DFT results

[HISS] (V_S + N) near the interface of monolayer MoS2 with an overlying amorphous Al2O3 film, z = 1.5 Å into the MoS2 monolayer, with z = 0 at interface 1 (remark: one site in one model; not checked against measurements): E_pass with N2 molecules, EF at midgap of monolayer MoS2, negative means exothermic = -0.97 eV, passivation reaction energy (negative if exothermic) from NH3, releasing 3/2 H2 (Fermi level at mid-gap of monolayer MoS2) = 0.26 eV
[HISS] V_O+N near the SiO2-on-Si(001) interface (model 3), within non-crystalline SiO2, 1.8 Å from interface no. 1 (remark: one site in one model; includes a wider rearrangement of the stack; the defect moves or rebonds away from this site; its depth differs with its charge; not checked against measurements): passivation reaction energy ΔEr (products minus reactants, N2 molecules as the atom reservoir, EF at mid-gap of Si) = -1.92 eV, defect passivation energy with NH3 as the reactant and 3/2 H2 as the byproduct (Fermi energy at the center of the silicon bandgap, negative if exothermic) = -0.69 eV